According to RPBE, Mo guest atoms at the symmetric (10-13)[1-210] tilt boundary of hcp Ru (1.5 solute atoms per nm²) (remark: the same calculation in r2SCAN missed its lab check) has a segregation energy from its most stable site in bulk Ru (negative if bound) (most stable site) of -0.23 eV.